DFT results

Within DFT (r2SCAN), AlRuMn (P4/nmm) (constrained to the MnFeAl lattice) (remark: without LO-TO splitting) is found to have a highest phonon wavenumber at q = 0 (without LO–TO splitting) of 425 cm^-1.
MoN2 (Fd-3m) was studied in rev-vdW-DF2 (remark: without LO-TO splitting), where its highest phonon wavenumber at q = 0 (without LO–TO splitting) equals 1160 cm^-1.